Simulation summary

r²SCAN run on P diffusion along the Cu(111)/N-terminated WC-type TaN(0001) coincidence interface, surface cell ratio 4:3, misorientation 30°, ε1 = -0.6% and ε2 = -0.6% in TaN (remark: this method missed its lab check; an idealized interface) finished: energy of substitutional P above the most favourable P configuration there = 0.00 eV, excess energy of the P_Cu–V_Cu defect complex over the most favorable P state there = 0.23 eV